With PBEsol+D3, we obtain for common salt in R3m (+3% equibiaxial strain in (11-20), other strain components zero) an electron effective mass of 0.49 m_0. Calculations on Na6AsPS8 in Pm (-1% [001] uniaxial strain) with DFT-PBEsol (remark: doubtful) yield an electron effective mass of 1.85 m_0. With DFT-r2SCAN, we obtain for BaAg2SnSe3Te in P1 an electron effective mass of 0.44 m_0. With DFT-HSE06, we obtain for BaHSeBr in P63mc (remark: doubtful) an electron effective mass of 0.74 m_0. With mBEEF, we obtain for Ca2CdO3 in P-3m1 (cell parameters taken from Ca2MgO3) an electron effective mass of 0.48 m_0. With TM, we obtain for ZrGeO4 in I41/a (-1% biaxial strain in the (001) plane) an electron effective mass of 1.04 m_0. With DFT-PBEsol, we obtain for Cd5S4Se in R3m an electron effective mass of 0.09 m_0. Calculations on gamma-tellurium(IV) oxide (strained +4.5% in shear between [010] and [100]) with DFT-r2SCAN yield an electron effective mass of 0.65 m_0. With DFT-r2SCAN, we obtain for InSbSSe2 in P3m1 an electron effective mass of 0.18 m_0. Calculations on elemental nitrogen in Immm with DFT (LDA) yield an electron effective mass of 2.35 m_0. Calculations on Cd4ZnSTe4 in R3m with DFT-HSE06 yield an electron effective mass of 0.13 m_0. Calculations on Tl2HCl in P4/mmm with DFT-HSE06 yield an electron effective mass of 0.38 m_0. With r²SCAN+D3(BJ), we obtain for Rb2SrCaAsP in Pm (+3% uniaxial strain along [100]) an electron effective mass of 0.26 m_0. With EV93, we obtain for C12H12CrO6 in R3 (at 0.5 gigapascals) (remark: doubtful: the result may have an error that comes from the set-up or the analysis) an electron effective mass of 5.95 m_0. With DFT-PBEsol, we obtain for Ca4AsSe2Cl in I4/mmm (remark: doubtful) an electron effective mass of 0.39 m_0. With DFT-PBEsol, we obtain for C12H30I4N2 in C2/m (at 1.5 gigapascals) (remark: doubtful) an electron effective mass of 1.57 m_0. With TASK, we obtain for Cs4Mg2Cd2Sb3P in Fmm2 (at 1.5 gigapascals) an electron effective mass of 0.26 m_0. Calculations on RbK2Cu3P2 in R-3m ([11-20] axis strained by +2.25%, remaining dimensions unchanged) with DFT (LDA) (remark: doubtful) yield an electron effective mass of 0.44 m_0. With mBJ+SOC, we obtain for BeTiIrAl in F-43m (remark: doubtful) an electron effective mass of 1.38 m_0. Calculations on Ge7Si5 in Pm with DFT-PBEsol (remark: doubtful) yield an electron effective mass of 0.26 m_0. With DFT-PBEsol, we obtain for Rb2PbTe2 in Ibam (under biaxial strain of +1.5% in the (001) plane) an electron effective mass of 0.96 m_0. With mBJ, we obtain for stannic fluoride in C2/c (at 1 gigapascals) an electron effective mass of 0.73 m_0. With rMS-RPBEl, we obtain for scandium thiophosphate in P-1 (under biaxial strain of -2.25% in the (001) plane) an electron effective mass of 1.04 m_0. Calculations on Ca2AlNbO6 in C2/m with DFT-r2SCAN yield an electron effective mass of 1.19 m_0.